Relaxed structures from a DFT study of an N vacancy near the interface of Al2SiO5 on GaN(0001)

They can include metastable forms and reference structures, such as a clean host or a free molecule. Learned potentials proposed many of the starting structures, and made any amorphous part.

A periodic cell (Al30Ga75H4N74O76Si15, charge -4, net moment 1 μB), relaxed in r2SCAN:
274
Lattice="11.4785 0 0 -0.4415 11.47 0 0.5053 -0.5656 23.5528" pbc="T T T"
N 3.575 0.932 0.003
N 10.258 7.834 0.04
N 7.212 8.583 0.045
N 0.982 10.128 0.014
N 0.46 1.656 0.054
N 2.675 3.966 0.052
N 8.047 5.549 0.077
N 9.367 10.853 0.077
Ga 8.442 0.701 0.532
Ga 5.377 1.495 0.489
Ga 3.608 7.544 0.514
Ga 7.556 3.733 0.578
Ga 4.496 4.517 0.573
Ga 1.401 5.294 0.629
Ga 9.851 5.997 0.625
Ga 0.566 8.323 0.65
Ga 5.832 9.824 0.579
Ga 2.807 10.561 0.591
Ga 2.241 2.202 0.7
Ga 10.69 2.999 0.678
Ga 6.646 6.806 0.683
Ga 8.91 9.06 0.745
Ga -0.344 11.37 0.727
N 3.532 7.623 2.42
N 8.467 0.676 2.493
N 5.399 1.433 2.454
N 7.6 3.732 2.518
N 4.511 4.477 2.496
N 5.838 9.867 2.523
N 2.737 10.641 2.532
N 2.289 2.208 2.614
N 10.693 2.98 2.603
N 1.423 5.298 2.565
N 9.81 6.03 2.568
N 6.655 6.781 2.617
N 0.528 8.336 2.572
N -0.358 11.377 2.636
N 8.914 9.079 2.651
Ga 6.707 0.168 3.184
Ga 3.645 0.936 3.199
Ga 8.909 2.461 3.195
Ga 5.825 3.227 3.169
Ga 2.785 4.022 3.225
Ga 11.147 4.773 3.236
Ga 8.013 5.528 3.224
Ga 1.879 7.074 3.232
Ga 4.056 9.343 3.168
Ga 0.997 10.111 3.239
Ga 9.339 10.875 3.248
Ga 0.537 1.701 3.27
Ga 10.257 7.806 3.25
Ga 7.114 8.544 3.261
Ga 4.797 6.32 3.369
N 6.748 0.132 5.141
N 8.968 2.438 5.146
N 5.908 3.125 5.101
N 4.063 9.434 5.115
N 3.639 0.947 5.153
N 0.579 1.7 5.209
N 2.865 4.044 5.176
N 11.2 4.758 5.176
N 8.106 5.5 5.157
N 1.885 7.087 5.171
N 10.282 7.823 5.192
N 7.128 8.488 5.2
N 0.989 10.125 5.183
N 9.371 10.855 5.188
Ga 3.833 7.512 5.612
Ga 4.784 4.667 5.735
Ga 11.582 -0.091 5.836
Ga 8.497 0.668 5.798
Ga 5.415 1.414 5.776
Ga 2.37 2.266 5.811
Ga 10.724 2.978 5.795
Ga 7.626 3.724 5.761
Ga 1.512 5.292 5.79
Ga 9.843 6.027 5.787
Ga 0.582 8.338 5.833
Ga 8.894 9.047 5.808
Ga 5.835 9.808 5.789
Ga 2.755 10.635 5.819
Ga 6.505 6.601 5.861
N 5.401 1.447 7.737
N 7.627 3.724 7.737
N 9.86 6.034 7.744
N 3.666 7.556 7.716
N 11.582 -0.099 7.812
N 8.515 0.677 7.76
N 2.323 2.201 7.793
N 10.719 2.974 7.756
N 4.52 4.498 7.768
N 1.461 5.276 7.755
N 6.751 6.799 7.846
N 0.582 8.356 7.797
N 8.949 9.089 7.774
N 5.844 9.859 7.761
N 2.76 10.615 7.794
Ga 6.731 0.182 8.345
Ga 8.081 5.524 8.326
Ga 3.657 0.919 8.408
Ga 0.548 1.692 8.396
Ga 8.955 2.465 8.373
Ga 5.837 3.244 8.353
Ga 2.784 4.003 8.381
Ga 11.185 4.76 8.356
Ga 4.957 6.28 8.393
Ga 1.933 7.064 8.369
Ga 10.293 7.822 8.375
Ga 7.176 8.578 8.386
Ga 4.081 9.303 8.404
Ga 9.368 10.858 8.435
Ga 1.009 10.133 8.477
N 6.73 0.224 10.285
N 5.839 3.257 10.324
N 11.19 4.753 10.33
N 8.103 5.538 10.272
N 1.923 7.055 10.338
N 10.328 7.812 10.331
N 7.17 8.578 10.347
N 3.654 0.912 10.398
N 0.518 1.684 10.384
N 8.968 2.483 10.352
N 2.755 3.997 10.379
N 4.951 6.259 10.388
N 4.09 9.297 10.39
N 9.328 10.851 10.441
N 0.999 10.165 10.521
Ga 7.618 3.786 10.848
Ga 5.417 1.465 10.931
Ga 2.303 2.2 10.887
Ga 1.461 5.299 10.948
Ga 9.854 6.037 10.858
Ga 6.733 6.777 10.876
Ga 0.61 8.318 10.948
Ga 5.86 9.884 10.899
Ga 8.457 0.712 10.971
Ga 10.717 3.002 10.974
Ga 4.517 4.503 11.021
Ga 8.933 9.014 11.037
Ga 11.504 -0.071 11.073
Ga 3.667 7.524 11.12
Ga 2.837 10.588 11.113
H 9.034 8.64 12.525
O 6 10.348 12.624
O 7.58 3.85 12.71
O 9.81 5.697 12.729
O 6.853 6.429 12.69
O 5.449 1.826 12.81
O 2.238 2.113 12.77
O 0.991 8.176 12.794
O 8.34 1.109 12.86
O 11.105 3.175 12.918
O 4.174 4.18 12.926
O 1.215 5.472 12.878
O 3.599 7.115 12.929
O 3.32 10.459 12.905
O 11.078 0.392 12.955
Al 7.099 2.286 13.398
Al 0.62 1.795 13.52
Al 11.17 4.854 13.474
Al 8.195 5.447 13.491
Al 3.871 2.274 13.601
Al 2.152 6.71 13.778
Al 9.5 0.236 13.922
O 8.141 10.137 14.028
Si 6.454 10.104 14.106
Si 0.567 8.848 14.204
Al 6.361 7.068 14.281
Si 4.274 4.801 14.444
O 1.335 10.245 14.45
Si 2.878 10.831 14.383
O 10.51 8.909 14.505
O 8.137 7.07 14.633
O 3.466 0.93 14.669
O 5.965 8.675 14.662
Al 8.84 8.669 14.837
O 8.7 4.518 14.905
O 5.551 5.638 14.866
O 7.065 2.432 15.07
O 4.079 3.288 15.144
O 2.946 5.545 15.105
O 1.168 7.577 15.121
O 6.465 -0.256 15.168
O 0.785 1.728 15.2
O 11.187 5.272 15.257
O 9.705 0.79 15.52
O 3.546 10.297 15.852
Si 9.756 4.78 16.012
Al 0.097 6.765 16.439
O 8.653 9.287 16.412
Al 1.026 0.79 16.564
Si 6.62 2.444 16.56
Al 5.602 -0.346 16.653
Al 3.568 2.416 16.726
O 5.248 1.536 16.824
O 10.118 3.375 16.796
O 1.789 3.521 16.916
O 0.746 10.551 16.871
Al 2.791 5.066 16.95
O 9.703 6.125 16.958
Al 9.455 1.451 17.058
O 6.576 3.894 17.214
O 2.65 0.975 17.305
O 1.461 6.181 17.419
O 11.157 8.136 17.445
Al 2.647 10.647 17.398
O 7.694 1.565 17.485
Al 0.25 3.235 17.641
O 3.882 6.61 17.674
O 6.718 6.78 17.713
O 6.528 10.138 17.749
O 3.982 3.885 17.76
Si 8.146 9.722 17.826
O 11.319 1.394 17.872
Si 0.381 9.422 17.993
Al 8.433 6.728 18.232
O 2.022 9.064 18.208
O 4.204 10.825 18.218
O 9.34 -0.259 18.261
Si 5.323 6.896 18.498
Al 2.409 7.325 18.453
Al 5.539 4.071 18.597
O 8.443 8.447 18.792
O 11.317 4.101 19.084
O 9.185 2.517 19.201
O 8.827 5.277 19.241
O 4.957 8.312 19.211
Al 5.439 10.064 19.205
O 11.221 10.217 19.205
Al 10.732 0.18 19.255
Al 7.553 1.724 19.363
O 5.376 5.586 19.521
O 6.204 2.804 19.612
Si 9.763 4.035 19.585
O 7.073 0.092 19.962
O 2.023 6.948 20.044
O 10.665 0.906 20.907
O 5.336 10.015 21.047
O 10.111 3.724 21.206
O 1.712 -0.391 21.273
O 7.733 2.039 21.264
O 1.409 2.553 21.276
O 2.297 4.724 21.269
O 9.351 7.32 21.267
O 6.335 7.504 21.308
O 2.909 9.044 21.315
O 8.016 9.835 21.31
O 4.609 2.679 21.364
O 6.717 4.498 21.448
O 11.64 5.973 21.402
O 4.049 6.683 21.443
O 0.223 8.613 21.424
Si 6.256 2.956 21.496
Al 5.669 5.879 21.519
Si 2.431 6.347 21.479
Al 4.59 8.447 21.537
Si 6.741 10.793 21.47
Al 9.454 2.104 21.642
Al 0.434 4.22 21.569
Al 7.901 8.13 21.721
Al 0.831 0.983 21.764
Al 3.036 3.211 21.775
Si 10.834 7.291 21.84
Si 1.499 9.573 21.803
H 4.027 0.369 22.535
H 8.489 5.008 22.611
H 9.876 10.21 22.611
N 7.17 -0.335 23.221
N 2.278 6.521 23.302
N 6.318 2.688 23.36
N 9.461 1.918 23.479
N 11.669 4.158 23.491
N 5.45 5.718 23.48
N 4.62 8.751 23.452

A periodic cell (Al30Ga75H4N74O76Si15, charge -3), relaxed in r2SCAN:
274
Lattice="11.4785 0 0 -0.4415 11.47 0 0.5053 -0.5656 23.5528" pbc="T T T"
N 3.573 0.956 0.013
N 10.252 7.853 0.045
N 0.979 10.15 0.014
N 0.46 1.676 0.062
N 2.689 3.993 0.086
N 8.041 5.57 0.094
N 7.208 8.6 0.053
N 9.364 10.872 0.077
Ga 8.44 0.726 0.519
Ga 5.374 1.517 0.501
Ga 3.595 7.575 0.493
Ga 7.558 3.746 0.58
Ga 4.498 4.563 0.626
Ga 1.4 5.315 0.637
Ga 9.85 6.014 0.625
Ga 0.557 8.347 0.645
Ga 5.828 9.846 0.572
Ga 2.801 10.585 0.584
Ga 2.238 2.223 0.71
Ga 10.68 3.015 0.669
Ga 6.642 6.829 0.687
Ga 8.905 9.081 0.744
Ga -0.347 11.389 0.726
N 3.499 7.662 2.407
N 8.461 0.688 2.486
N 5.391 1.467 2.47
N 7.595 3.743 2.526
N 5.83 9.885 2.523
N 2.727 10.666 2.532
N 2.292 2.234 2.627
N 10.685 2.989 2.6
N 4.517 4.572 2.591
N 1.415 5.308 2.575
N 9.803 6.042 2.571
N 6.642 6.797 2.636
N 0.508 8.358 2.568
N -0.364 11.393 2.636
N 8.904 9.092 2.654
Ga 6.703 0.189 3.18
Ga 3.64 0.954 3.206
Ga 8.907 2.465 3.193
Ga 5.824 3.255 3.189
Ga 2.776 4.042 3.246
Ga 11.137 4.777 3.233
Ga 8.016 5.532 3.216
Ga 1.84 7.091 3.211
Ga 10.244 7.819 3.248
Ga 4.045 9.377 3.155
Ga 0.989 10.128 3.235
Ga 9.333 10.889 3.245
Ga 0.533 1.715 3.268
Ga 4.777 6.44 3.337
Ga 7.109 8.566 3.263
N 6.742 0.132 5.139
N 8.969 2.421 5.146
N 5.897 3.153 5.126
N 4.062 9.392 5.114
N 3.643 0.935 5.16
N 0.582 1.697 5.209
N 2.878 4.048 5.197
N 11.195 4.742 5.173
N 8.127 5.468 5.152
N 1.833 7.072 5.153
N 10.268 7.816 5.19
N 7.108 8.459 5.207
N 0.988 10.121 5.18
N 9.366 10.844 5.186
Ga 3.737 7.482 5.525
Ga 11.579 -0.095 5.834
Ga 8.497 0.653 5.803
Ga 5.414 1.415 5.783
Ga 2.37 2.253 5.819
Ga 10.723 2.964 5.799
Ga 7.641 3.696 5.775
Ga 4.762 4.627 5.835
Ga 1.496 5.273 5.793
Ga 9.857 6.017 5.79
Ga 6.597 6.548 5.844
Ga 0.559 8.343 5.83
Ga 8.886 9.039 5.811
Ga 5.833 9.806 5.786
Ga 2.756 10.619 5.818
N 3.703 7.509 7.62
N 5.407 1.429 7.74
N 7.633 3.705 7.744
N 9.866 6.018 7.743
N 11.585 -0.115 7.809
N 8.519 0.66 7.762
N 2.329 2.18 7.797
N 10.724 2.959 7.758
N 4.53 4.464 7.809
N 1.467 5.254 7.751
N 6.756 6.775 7.814
N 0.595 8.339 7.79
N 8.956 9.07 7.772
N 5.852 9.839 7.751
N 2.768 10.589 7.788
Ga 6.736 0.163 8.347
Ga 8.091 5.505 8.335
Ga 1.953 7.042 8.338
Ga 3.664 0.895 8.413
Ga 0.551 1.674 8.399
Ga 8.964 2.446 8.382
Ga 5.855 3.21 8.383
Ga 2.78 3.978 8.398
Ga 11.188 4.743 8.362
Ga 4.974 6.254 8.4
Ga 10.303 7.804 8.375
Ga 7.184 8.556 8.375
Ga 4.091 9.27 8.37
Ga 9.372 10.841 8.437
Ga 1.013 10.118 8.474
N 6.734 0.202 10.283
N 5.849 3.234 10.341
N 11.196 4.737 10.329
N 8.107 5.521 10.273
N 1.94 7.038 10.307
N 10.337 7.793 10.326
N 7.175 8.552 10.33
N 3.662 0.89 10.399
N 0.524 1.667 10.382
N 8.975 2.465 10.355
N 2.761 3.979 10.384
N 4.96 6.241 10.381
N 4.092 9.266 10.357
N 9.333 10.831 10.438
N 1.005 10.148 10.509
Ga 5.424 1.44 10.946
Ga 2.309 2.179 10.892
Ga 7.628 3.767 10.863
Ga 1.467 5.286 10.945
Ga 9.861 6.021 10.864
Ga 6.74 6.759 10.886
Ga 0.622 8.298 10.934
Ga 5.862 9.858 10.883
Ga 8.461 0.692 10.97
Ga 10.725 2.985 10.98
Ga 4.524 4.483 11.031
Ga 8.937 8.993 11.029
Ga 11.511 -0.09 11.069
Ga 3.673 7.505 11.116
Ga 2.844 10.562 11.102
H 9.023 8.605 12.512
O 5.997 10.306 12.611
O 7.589 3.828 12.72
O 9.812 5.676 12.73
O 6.85 6.404 12.694
O 5.459 1.804 12.819
O 2.243 2.094 12.768
O 0.994 8.155 12.774
O 11.089 0.371 12.943
O 8.343 1.084 12.853
O 11.109 3.155 12.914
O 4.178 4.159 12.93
O 1.214 5.454 12.869
O 3.599 7.087 12.917
O 3.321 10.417 12.891
Al 7.11 2.263 13.41
Al 0.625 1.776 13.521
Al 11.171 4.833 13.481
Al 8.2 5.428 13.503
Al 3.874 2.248 13.605
Al 2.158 6.682 13.776
Al 9.508 0.204 13.903
O 8.142 10.109 14.013
Si 6.454 10.08 14.096
Si 0.567 8.822 14.185
Al 6.361 7.046 14.288
O 1.338 10.213 14.441
Si 2.882 10.798 14.372
Si 4.277 4.776 14.45
O 10.509 8.883 14.482
O 8.137 7.047 14.632
O 3.47 0.895 14.652
O 5.966 8.655 14.663
Al 8.841 8.647 14.832
O 8.712 4.499 14.913
O 5.553 5.615 14.87
O 6.47 -0.27 15.15
O 7.095 2.413 15.083
O 4.08 3.261 15.148
O 2.947 5.522 15.105
O 1.167 7.551 15.102
O 0.791 1.729 15.2
O 11.191 5.251 15.264
O 9.716 0.766 15.494
O 3.553 10.277 15.844
Si 9.76 4.765 16.026
Al 0.097 6.76 16.433
O 8.651 9.271 16.404
Al 5.609 -0.356 16.639
Al 1.049 0.817 16.576
Si 6.65 2.449 16.573
Al 3.602 2.414 16.747
O 5.282 1.532 16.832
O 10.109 3.368 16.832
O 0.756 10.572 16.869
Al 9.473 1.403 17.033
O 1.777 3.518 16.954
Al 2.783 5.059 16.956
O 9.707 6.119 16.962
O 6.587 3.903 17.217
O 2.676 0.981 17.306
O 1.46 6.184 17.418
O 11.16 8.148 17.416
Al 2.657 10.644 17.389
O 7.739 1.6 17.514
Al 0.238 3.244 17.683
O 3.885 6.618 17.675
O 6.716 6.789 17.716
O 6.538 10.147 17.742
O 3.994 3.894 17.756
Si 8.153 9.721 17.816
O 11.317 1.398 17.884
Si 0.386 9.43 17.976
O 9.361 -0.261 18.238
Al 8.433 6.74 18.228
O 2.024 9.066 18.194
O 4.213 10.823 18.206
Al 2.409 7.331 18.444
Si 5.322 6.908 18.502
Al 5.548 4.09 18.599
O 8.448 8.456 18.794
O 11.308 4.114 19.125
O 4.962 8.323 19.223
Al 5.449 10.075 19.199
O 11.228 10.21 19.2
Al 10.74 0.171 19.261
O 9.169 2.542 19.34
O 8.819 5.304 19.258
Al 7.538 1.748 19.386
O 5.374 5.601 19.53
O 6.188 2.823 19.625
Si 9.755 4.074 19.632
O 7.097 0.1 19.959
O 2.031 6.961 20.038
O 10.666 0.917 20.908
O 5.337 10.038 21.043
O 1.708 -0.368 21.274
O 7.682 2.031 21.315
O 1.41 2.575 21.301
O 10.107 3.784 21.256
O 2.307 4.737 21.287
O 9.354 7.321 21.276
O 6.332 7.517 21.319
O 2.904 9.065 21.312
O 8.016 9.846 21.326
O 4.602 2.655 21.397
O 11.682 6.007 21.425
O 0.216 8.638 21.43
Si 6.236 2.966 21.529
O 6.695 4.507 21.473
Al 5.657 5.896 21.522
Si 2.412 6.364 21.481
O 4.038 6.703 21.46
Al 4.586 8.467 21.524
Si 6.743 10.81 21.471
Al 9.434 2.136 21.597
Al 0.44 4.239 21.581
Al 7.902 8.138 21.722
Al 0.824 1.003 21.77
Al 3.04 3.227 21.802
Si 10.838 7.313 21.846
Si 1.496 9.597 21.8
H 4.029 0.403 22.545
H 8.483 5.029 22.628
H 9.874 10.223 22.611
N 7.163 -0.317 23.227
N 2.273 6.543 23.314
N 6.301 2.723 23.41
N 4.615 8.778 23.447
N 9.457 1.94 23.457
N 11.672 4.179 23.505
N 5.444 5.745 23.501

A periodic cell (Al30Ga75H4N74O76Si15, charge -3), relaxed in r2SCAN:
274
Lattice="11.4785 0 0 -0.4415 11.47 0 0.5053 -0.5656 23.5528" pbc="T T T"
N 3.625 0.92 0.03
N 0.51 1.667 0.048
N 8.139 5.539 0.004
N 10.322 7.847 0.031
N 1.037 10.135 0.027
N 2.744 3.969 0.085
N 9.424 10.888 0.052
Ga 8.482 0.718 0.514
Ga 5.417 1.512 0.512
Ga 6.778 6.845 0.536
Ga 7.601 3.745 0.561
Ga 4.559 4.545 0.606
Ga 1.456 5.291 0.64
Ga 9.92 6.006 0.598
Ga 3.708 7.517 0.596
Ga 0.625 8.327 0.65
Ga 5.884 9.846 0.568
Ga 2.859 10.55 0.62
Ga 2.288 2.196 0.7
Ga 10.727 3.001 0.664
Ga 8.979 9.094 0.697
Ga -0.291 11.382 0.719
N 6.886 6.858 2.431
N 8.491 0.689 2.482
N 5.419 1.473 2.487
N 7.616 3.751 2.511
N 9.889 6.038 2.542
N 5.871 9.89 2.521
N 2.327 2.196 2.616
N 10.714 2.978 2.597
N 4.556 4.555 2.566
N 1.461 5.29 2.576
N 3.702 7.517 2.574
N 0.615 8.324 2.575
N 9.012 9.121 2.605
N 2.8 10.599 2.571
N -0.305 11.381 2.629
Ga 6.726 0.197 3.18
Ga 3.673 0.918 3.214
Ga 8.921 2.473 3.182
Ga 5.837 3.27 3.208
Ga 2.799 4.011 3.215
Ga 11.179 4.765 3.225
Ga 8.102 5.54 3.154
Ga 10.316 7.818 3.223
Ga 7.215 8.616 3.17
Ga 4.118 9.299 3.226
Ga 1.036 10.107 3.247
Ga 9.383 10.909 3.23
Ga 0.559 1.703 3.264
Ga 5.183 6.331 3.304
Ga 1.942 7.049 3.251
N 6.687 0.2 5.14
N 8.893 2.465 5.136
N 8.072 5.526 5.108
N 7.18 8.636 5.119
N 3.63 0.892 5.17
N 0.522 1.682 5.204
N 5.753 3.336 5.165
N 2.683 3.947 5.157
N 11.118 4.748 5.166
N 1.816 7.043 5.181
N 10.267 7.831 5.167
N 4.071 9.212 5.184
N 0.992 10.11 5.193
N 9.367 10.896 5.172
Ga 6.573 6.786 5.503
Ga 11.573 -0.1 5.841
Ga 8.463 0.683 5.791
Ga 5.366 1.51 5.785
Ga 2.303 2.18 5.821
Ga 10.664 2.967 5.79
Ga 7.558 3.764 5.755
Ga 4.354 4.739 5.844
Ga 1.401 5.253 5.802
Ga 9.803 6.044 5.775
Ga 0.551 8.333 5.835
Ga 8.922 9.098 5.788
Ga 5.808 9.845 5.778
Ga 2.779 10.549 5.831
Ga 3.656 7.291 5.887
N 6.632 6.778 7.597
N 8.477 0.679 7.75
N 5.361 1.453 7.739
N 10.672 2.967 7.748
N 7.576 3.73 7.72
N 9.802 6.04 7.727
N 8.905 9.082 7.749
N 5.799 9.862 7.742
N 11.545 -0.111 7.814
N 2.276 2.188 7.8
N 4.465 4.481 7.813
N 1.403 5.266 7.765
N 3.594 7.571 7.843
N 0.539 8.349 7.799
N 2.727 10.606 7.802
Ga 6.694 0.183 8.338
Ga 7.993 5.551 8.254
Ga 7.113 8.541 8.298
Ga 3.618 0.912 8.415
Ga 0.497 1.683 8.405
Ga 8.907 2.471 8.367
Ga 5.799 3.236 8.364
Ga 2.714 3.986 8.416
Ga 11.118 4.753 8.36
Ga 4.912 6.273 8.404
Ga 1.851 7.049 8.426
Ga 10.246 7.823 8.371
Ga 4.045 9.324 8.442
Ga 9.323 10.854 8.43
Ga 0.972 10.126 8.488
N 8.038 5.551 10.212
N 6.689 0.216 10.277
N 8.921 2.485 10.343
N 5.797 3.25 10.327
N 11.137 4.747 10.327
N 10.284 7.809 10.325
N 7.118 8.548 10.262
N 3.615 0.906 10.402
N 0.473 1.679 10.387
N 2.706 3.99 10.395
N 4.918 6.251 10.384
N 1.867 7.042 10.37
N 4.051 9.296 10.411
N 9.283 10.846 10.428
N 0.962 10.159 10.529
Ga 7.574 3.796 10.834
Ga 9.795 6.033 10.838
Ga 5.38 1.457 10.937
Ga 2.26 2.188 10.901
Ga 6.691 6.776 10.882
Ga 5.832 9.868 10.876
Ga 8.414 0.709 10.964
Ga 10.669 2.996 10.982
Ga 4.476 4.494 11.03
Ga 1.405 5.287 10.972
Ga 0.56 8.315 10.97
Ga 8.87 9.004 11
Ga 11.46 -0.079 11.073
Ga 3.626 7.517 11.124
Ga 2.801 10.586 11.136
H 8.911 8.638 12.491
O 6.02 10.286 12.605
O 7.55 3.852 12.698
O 9.771 5.69 12.708
O 6.83 6.435 12.686
O 5.424 1.816 12.812
O 2.207 2.098 12.779
O 0.971 8.171 12.802
O 11.05 0.382 12.947
O 8.311 1.095 12.85
O 11.07 3.166 12.917
O 4.142 4.17 12.927
O 1.173 5.461 12.889
O 3.568 7.092 12.925
O 3.313 10.465 12.919
Al 7.078 2.282 13.395
Al 0.586 1.786 13.529
Al 11.122 4.847 13.482
Al 8.168 5.444 13.495
Al 3.844 2.262 13.61
Al 2.126 6.694 13.788
Al 9.471 0.216 13.911
Si 6.432 10.083 14.106
O 8.12 10.119 14.053
Si 0.545 8.841 14.212
Al 6.338 7.063 14.287
Si 4.257 4.79 14.445
Si 2.861 10.825 14.399
O 10.483 8.903 14.483
O 1.317 10.237 14.455
O 8.114 7.057 14.633
O 3.438 0.925 14.685
O 5.936 8.664 14.681
O 8.712 4.505 14.888
O 5.542 5.621 14.855
Al 8.822 8.653 14.856
O 6.431 -0.261 15.147
O 7.065 2.427 15.067
O 4.072 3.279 15.148
O 2.934 5.54 15.111
O 1.145 7.569 15.128
O 0.757 1.72 15.209
O 11.179 5.262 15.266
O 9.688 0.773 15.502
O 3.532 10.29 15.862
Si 9.746 4.771 16.018
O 8.659 9.25 16.441
Al 0.095 6.754 16.459
Al 1.032 0.78 16.567
Si 6.627 2.445 16.561
Al 5.595 -0.353 16.653
Al 3.57 2.411 16.738
O 5.258 1.532 16.831
O 10.104 3.363 16.801
O 1.794 3.513 16.916
O 0.745 10.541 16.885
Al 9.463 1.433 17.037
Al 2.793 5.061 16.961
O 9.692 6.117 16.961
O 6.579 3.899 17.208
O 2.65 0.97 17.316
O 1.468 6.18 17.438
Al 2.645 10.639 17.415
O 7.717 1.587 17.492
O 11.152 8.125 17.465
Al 0.248 3.227 17.63
O 3.894 6.609 17.682
O 6.726 6.779 17.709
O 6.528 10.145 17.747
O 3.987 3.883 17.77
Si 8.142 9.718 17.841
O 11.31 1.387 17.866
Si 0.381 9.412 18.009
Al 8.437 6.732 18.24
O 2.02 9.056 18.228
O 4.203 10.82 18.224
O 9.341 -0.263 18.263
Si 5.336 6.902 18.5
Al 2.424 7.321 18.471
Al 5.55 4.077 18.596
O 8.423 8.449 18.827
O 11.328 4.107 19.067
O 4.978 8.315 19.22
Al 5.444 10.072 19.216
O 11.223 10.211 19.22
Al 10.737 0.175 19.256
O 9.193 2.526 19.27
O 8.843 5.291 19.263
Al 7.558 1.735 19.362
O 5.398 5.592 19.528
O 6.22 2.821 19.621
Si 9.787 4.052 19.599
O 7.05 0.109 19.951
O 2.086 6.945 20.074
O 10.708 0.913 20.904
O 5.379 10.008 21.072
O 10.16 3.743 21.217
O 9.421 7.357 21.248
O 1.769 -0.383 21.279
O 7.739 2.013 21.288
O 1.458 2.565 21.284
O 2.36 4.729 21.308
O 6.397 7.51 21.301
O 2.972 9.048 21.342
O 8.066 9.905 21.279
O 4.645 2.63 21.393
O 0.221 5.977 21.417
O 0.294 8.622 21.424
Si 6.28 2.947 21.509
O 6.744 4.487 21.456
Al 5.723 5.885 21.501
Si 2.501 6.35 21.509
O 4.111 6.688 21.47
Si 6.766 10.828 21.465
Al 9.482 2.115 21.606
Al 0.488 4.223 21.576
Al 7.965 8.188 21.649
Al 4.644 8.442 21.569
Al 0.874 0.99 21.754
Al 3.087 3.206 21.8
Si 10.899 7.306 21.83
Si 1.561 9.585 21.813
H 8.632 4.949 22.537
H 4.081 0.348 22.562
H 9.934 10.26 22.585
N 7.201 -0.32 23.228
N 6.354 2.703 23.389
N 2.362 6.52 23.353
N 9.501 1.93 23.458
N 11.733 4.158 23.495
N 5.53 5.726 23.487
N 7.788 8.086 23.532
N 4.664 8.724 23.502
